Calculated properties

Task: estimate the a collision-limit estimate on PBE0-D3(BJ) result for the gas-phase reaction LaCp2Cl → LaCp2 + Cl (remark: not checked against measurements).
Answer: log₁₀ of the upper-bound high-pressure-limit rate coefficient in s⁻¹ at 200 °C -41.7, log₁₀ of the upper-bound high-pressure-limit rate coefficient in s⁻¹ at 300 °C -31.7 and log₁₀ of the upper-bound high-pressure-limit rate coefficient in s⁻¹ at 400 °C -24.7

Task: estimate the optB88-vdW//r2SCAN+rVV10 result for the reaction Ge2H6 → GeH2(GeH3)* + H* (opening one of the surface's Si-O bonds) on dried amorphous SiO2, with strained, exposed Si and 1.4 free OH per nm² (1.45 nm² cell) (remark: not checked against measurements; one patch of a glass that a learned potential made; the slab has a lower form).
Answer: ΔE, separated reactants → adsorbed products -1.15 eV

Task: estimate the scalar-relativistic CCSD(T) result for an isolated pair of neutral H and W atoms (lowest electronic state found, classical scattering by the repulsive part of the potential, by centre-of-mass energy) (remark: not checked against measurements; less sure, as one determinant describes the pair poorly).
Answer: MTCS at 300 eV 0.579 Å², MTCS at 1000 eV 0.225 Å² and MTCS at 3000 eV 0.0833 Å²

Q: What does RPBE//rev-vdW-DF2 give for the elementary step Al(N(CH₃)₂)I2* ⟶ AlI₂* + N(CH₃)₂* on Al/Sc-terminated Al₃Sc(111)?
A: The transition-state energy relative to the adsorbed reactant is 0.70 eV and the transition-state energy referenced to the vapour-phase reactant is -0.26 eV.